crystal & space group & system & functional & remark & result \\
\hline
cubic perovskite samarium nickel oxide & - & initial space group P4/mmm & DFT (LDA) & - & net moment 0.97 μB/atom \\
CrMo2SiN2 & P4mm, tetragonal & - & PET-OMat-S (machine-learned potential) & - & energy of formation -0.28 eV/atom \\
Mn2SbN & P-6m2, hexagonal & - & TASK & not the ground state & density of states within about 0.2 eV of the Fermi level 0.354 states/eV per atom; mean Fermi velocity 6.308 10⁵ m/s; spin polarisation near the Fermi level 47.34 %; largest spin moment on one atom 4.384 μB \\
Cd4ZnSeTe4 & Cm, monoclinic & - & MS-PBEl & doubtful: it includes the strain energy of another functional's geometry & energy of formation -0.46 eV/atom \\
C10H8N2 & P21/c, monoclinic & at a pressure of 4.5 GPa & r2SCANh & - & calculated band gap 3.72 eV \\
MgNi2Ga & Pm-3m & - & MACE-MPA-0 (machine-learned potential) & - & energy of formation -0.33 eV/atom \\
Ba2ZnSeO6 & Fm-3m & -1.2% uniaxial strain along [001] & SevenNet-0 (machine-learned potential) & - & volume 13.7 Å³/atom \\
NpSi3 & P4/mmm, tetragonal & - & DFT-HSE06 & - & density of states within about 0.4 eV of the Fermi level 0.451 states/eV per atom; largest spin moment on one atom 3.044 μB \\